Computed values

tetragonal germanium oxide, Si–H complex (Si_Ge–H_i), charge state +1, Cs symmetry by PBEsol at r2SCAN's lattice → d(H–O) at the defect 1.013 Å, H···A distance (A = nearest acceptor faced by the defect H, here O) 1.846 Å, average Si–O bond length over 3 bonds to the defect Si 1.755 Å
rutile (titania), vacancy–H complex (V_Ti–H_i), charge state -3, Cs symmetry by RPBE at r2SCAN's lattice (remark: the perfect host has unstable modes in r2SCAN) → d(H–O) at the defect 0.978 Å, H···A distance (A = nearest acceptor faced by the defect H, here O) 2.135 Å